DFT results

We ran TPSS on In2Ga2AlSb3As2 (Cm) (remark: doubtful: it includes the strain energy of another functional's geometry) and found that its mixing energy relative to In₂Ga₂AlSb₅ and In₂Ga₂AlAs₅ in the Cm structure is 16.54 meV/atom.